DFT results

r2SCAN+rVV10 gives NbClF₃ (space group C2/m) a ρ of 3.68 g/cm^3, a formation energy with respect to competing phases of 25 meV per atom and a cohesive energy of the solid of 5.00 eV per atom.